Simulation summary

## Co2PtSi6 in P-3m1, No. 164
SevenNet-0 (machine-learned potential) results
V/N: 14.0 Å^3/atom

## Sn3WS4Se4, sheet
DFT (PBE) results
remark: doubtful: it includes the strain energy of another functional's geometry
heat of formation: -0.16 eV atom⁻¹

## CoCrO4 in Cmcm, +2.4% biaxial strain in the (010) plane, other dimensions held
DFT (PBE) results
remark: doubtful
average DOS within approximately ±0.4 eV of the Fermi level: 0.552 states/eV per atom
spin polarisation near the Fermi level: -90.17 %

## Mn2GaAl2Pb in P4mm
DFT-LDA results
total magnetic moment per atom: 0.66 μ_B/atom